Calculated properties

* tin(IV) sulfide, sheet, -1.2% biaxial strain in its plane: LDA m_e* 0.35 m_0
* Pb3O4 (space group P42/mbc), -2% biaxial strain in the (100) plane: r²SCAN m_e* 0.39 m_0